Simulation summary

Crystal	Space group	Method	Result
Ba3Si6O12N2	P-3	r2SCAN meta-GGA	electron polaron level depth (E_CBM − ε_pol) 2.66 eV; E_ST (electron) 0.18 eV; energy gain from electron self-localization on a metal or metalloid atom 0.18 eV
orthorhombic BeSiN2	Pna2_1, orthorhombic	r2SCAN meta-GGA	electron polaron level depth (E_CBM − ε_pol) 2.22 eV; E_ST (electron) 0.22 eV; energy gain from electron self-localization on a metal or metalloid atom 0.00 eV
orthorhombic KNaTiO3	Cmcm, orthorhombic	r2SCAN meta-GGA	electron polaron level depth (E_CBM − ε_pol) 1.74 eV; E_ST (electron) 0.67 eV; energy gain from electron self-localization on a metal or metalloid atom 0.67 eV
monoclinic SrW2O6	C2/m, monoclinic	r2SCAN meta-GGA	electron polaron level depth (E_CBM − ε_pol) 1.12 eV; E_ST (electron) 0.50 eV; energy gain from electron self-localization on a metal or metalloid atom 0.50 eV
dolomite-type SrSn(BO3)2	-	r2SCAN meta-GGA	electron polaron level depth (E_CBM − ε_pol) 2.37 eV; E_ST (electron) 0.65 eV